Simulation summary

When Co$_2$VSi$_2$ (I4/mmm) is calculated with DFT (r2SCAN) (remark: doubtful: a missing or small moment may come from starting with too little spin, or none), the density of states within about 0.2 eV of the Fermi energy is 0.581 states/eV per atom, the VRH shear modulus G is 87.04 GPa, the modulus of elasticity (Hill average) is 228.7 GPa, the elastic tensor component C$_{11}$ is 299.2 GPa, the elastic tensor component C$_{12}$ is 149.6 GPa and the elastic tensor component C$_{13}$ is 142.3 GPa. We ran rMS-RPBEl on PdTi$_2$Te$_4$ (C2/m) (remark: doubtful: it includes the strain energy of another functional's geometry) and found that its formation energy per atom is -0.6 eV per atom.